Computed values

mBJ predicts that Pb5S5SeSn (Pm, No. 6) (uniaxial ε_[100] = +2%, ε⊥ = 0) has a theoretical minimum vertical band gap of 1.107 eV.